Computed values

compound, symmetry, functional, plasma frequency [eV], rms Fermi velocity [×10⁵ m/s], resistivity times mean free path [×10⁻¹⁶ Ω m²], lowest plasma frequency [eV], highest plasma frequency [eV], resistivity times mean free path along best axis [×10⁻¹⁶ Ω m²]
YNi4Ga, Cmmm, r²SCAN, 3.89, 4.06, 14.6, 3.58, 4.44, 13.0